| Crystal | Symmetry | System | Functional | Result |
|---|---|---|---|---|
| InAl7N8 | Cm | Ni on In's site, an ordered alloy | HSE06 | distance from the Ni atom to its nearest neighbour, N (charge +1) 1.88 Å; displacement of the Ni atom from the lattice site (charge +1) 0.01 Å; distance from the Ni atom to its nearest neighbour, N (charge 0) 1.92 Å; displacement of the Ni atom from the lattice site (charge 0) 0.02 Å; distance from the Ni atom to its nearest neighbour, N (charge -1) 2.00 Å; displacement of the Ni atom from the lattice site (charge -1) 0.03 Å |
| BN | F-43m | Ni on B's site | HSE06 | distance from the Ni atom to its nearest neighbour, N (charge -2) 1.82 Å; displacement of the Ni atom from the lattice site (charge -2) 0.02 Å |